Calculated properties

According to ωB97M-V//ωB97X-D3(BJ), gaseous TaFCl2 (name: dichlorofluorotantalum) (remark: not checked against measurements) has a vertical photodetachment energy of the anion of 1.45 eV.

According to CCSD(T)//ωB97X-D3(BJ), gaseous nPr (name: propyl radical) (remark: not checked against measurements; the ion is at best metastable) has a vertical photodetachment energy of the anion of 0.30 eV.

According to PBE0-D3(BJ)//ωB97X-D3(BJ), gaseous MoCpH (name: (cyclopentadienyl)hydridomolybdenum) (remark: not checked against measurements) has a vertical photodetachment energy of the anion of 1.10 eV.

According to r²SCAN-D4//ωB97X-D3(BJ), gaseous Fe(CO)3(PH3) (name: tricarbonyl(phosphine)iron) (remark: not checked against measurements; the double hybrid and the other functionals disagree) has a vertical photodetachment energy of the anion of 2.43 eV.

At the ωB97M-V//ωB97X-D3(BJ) level, gaseous GeHMe2Cl (name: chlorodimethylgermane) (remark: not checked against measurements; the ion is at best metastable) shows a vertical photodetachment energy of the anion of 2.12 eV.

According to ωB97M-V//ωB97X-D3(BJ), gaseous HfH(NMe2) (name: (dimethylamido)hydridohafnium) (remark: not checked against measurements) has a vertical photodetachment energy of the anion of 0.24 eV.

At the ωB97M-V//ωB97X-D3(BJ) level, gaseous Fe(dmbd)(CO)2 (name: dicarbonyl(2,3-dimethylbutadiene)iron) (remark: not checked against measurements) shows a vertical photodetachment energy of the anion of 1.87 eV.

According to PBE0-D3(BJ)//ωB97X-D3(BJ), gaseous FeF (name: iron monofluoride) (remark: not checked against measurements) has a vertical photodetachment energy of the anion of 1.35 eV.

According to r²SCAN-D4//ωB97X-D3(BJ), gaseous 2-C4F8 (name: (E)-octafluoro-2-butene) (remark: not checked against measurements; the ion is twisted about the double bond) has a vertical photodetachment energy of the anion of 2.57 eV.

At the PBE0-D3(BJ)//ωB97X-D3(BJ) level, gaseous CoOBr2 (name: dibromooxocobalt) (remark: not checked against measurements; the double hybrid and the other functionals disagree; an electronic state is unsure; not a one-electron transition, so may not be a spectrum's first strong band) shows a vertical photodetachment energy of the anion of 4.86 eV.

According to ωB97M-V//ωB97X-D3(BJ), gaseous FeI(CO)3 (name: tricarbonyliodoiron) (remark: not checked against measurements; a ground state's spin is unsure; probably a little low, as the bonds to iodine come out too short) has a vertical photodetachment energy of the anion of 3.07 eV.

At the r²SCAN-D4//ωB97X-D3(BJ) level, gaseous Fe(CO)4(NCMe) (name: (acetonitrile)tetracarbonyliron) (remark: not checked against measurements) shows a vertical electron detachment energy of the weakly bound anionic fragment complex of 3.53 eV.